formula	symmetry	system	theory	remark	calculated energy band gap [eV]	measured
ordered Mg0.5Zn0.5Se	P3m1, trigonal	P3m1 order with 25% unlike pairs	HSE06	-	2.65	-
lithium nitridoferrate(III) (Li3FeN2)	Ibam, orthorhombic	at 8 GPa	PBEsol	-	0.00	-
Ta3Co8Al	R3m, rhombohedral	on the lattice of Ta3Ru8Al	PBEsol	-	0.00	-
Sc2TlP3	P-6m2, hexagonal	at 5 GPa	r²SCAN	-	0.00	-
ordered Ta0.5Nb0.5I4	P422, tetragonal	-	HSE06	doubtful: the step to a band edge, which was taken from another method's bands, may not hold here	0.15	-
wurtzite aluminium nitride	-	-	HSE06	-	5.55	band gap 6.2 eV (wurtzite, 300 K, direct)
GaBNP	P3m1, trigonal	at 5 GPa	PBEsol	-	0.47	-
AlBN2	P-6m2, hexagonal	-	r²SCAN	-	2.90	-
PbO	-	sheet, +1.5% uniaxial strain in its plane, at right angles to a shortest lattice vector	PBE	-	2.45	-
Ba2SnTiO6	P4/mmm, tetragonal	+1% uniaxial strain along [100]	GW (G0W0@PBE)	-	3.40	-
BST 50/50 (BaSrTi2O6)	P4/mmm, tetragonal	-	HSEsol	-	3.18	Ba0.5Sr0.5TiO3 (alloy, Pm-3m): optical gap 3.05 eV (film, spin-coated at 5500 rpm on Si(100), annealed 850 C, reflectance Tauc plot)
GaB5N3Sb3	C2	at 3 GPa	HSE06@PBE	-	0.70	-
LiCuH2	R-3m	started as R-3m	r²SCAN+D3(BJ)	-	0.83	-
Y4PN3	Pm-3m, cubic	-	r²SCAN+rVV10	-	0.00	-
TlNaO	P4/nmm, tetragonal	-	PBE	-	0.00	-
ordered Sn0.25Ge0.375Si0.375	P3m1, trigonal	at 2 GPa	optB86b-vdW	-	0.00	-